DFT-r2SCAN gives Au2 Co2 La5 [#2] an E_form of -0.3 eV/atom.
r2SCAN+rVV10 gives Pd1 S2 Se4 Ta2 [#12] an E_form of -0.9 eV/atom.
r2SCAN+U gives Co1 Cu2 O7 Ra2 Y1 [#47] an E_form of -2.1 eV/atom.
r2SCAN+U predicts that Mn1 Mo1 O8 Pa2 [#119] has an E_form of -3.1 eV/atom.
DFT-r2SCAN gives Ba1 Fe4 P12 [#204] an E_form of -0.4 eV/atom.
r2SCAN+rVV10 predicts that C6H9N3O5 [#2] has an E_form of -0.6 eV/atom.
DFT-r2SCAN predicts that Fe1 Mg3 Pd12 [#123] has an E_form of -0.4 eV/atom.
r2SCAN+U gives Sr2Fe2O5 [Pbcm] an E_form of -2.4 eV/atom. Experiment gives Sr2Fe2O5 (Ima2) a formation enthalpy of -2.455 eV/atom (298 K).
DFT-r2SCAN gives Ga1 Ru3 Y2 [#194] an E_form of -0.4 eV/atom.
DFT-r2SCAN predicts that Co3 Ti7 [#186] has an E_form of -0.1 eV/atom.
DFT-r2SCAN gives Al1 F6 Zn1 [#148] an E_form of -2.8 eV/atom.
r2SCAN+U predicts that Sr3VSi2O8 [P-3m1] has an E_form of -3.2 eV/atom.